Calculated properties

formula  case  theory  effective CN of Ti  average bond length lav of Ti [Å]  effective CN of Hf  average bond length lav of Hf [Å]  effective CN of Zr  average bond length lav of Zr [Å]
tetragonal (P42/nmc) Hf0.75Zr0.25O2 doped with 6.25 at.% Ti (cation basis)  zero external stress, random alloy modelled by one Hf23Zr7Ti2O64 SQS  r²SCAN+rVV10  4.3  1.887  6.4  2.126  6.7  2.149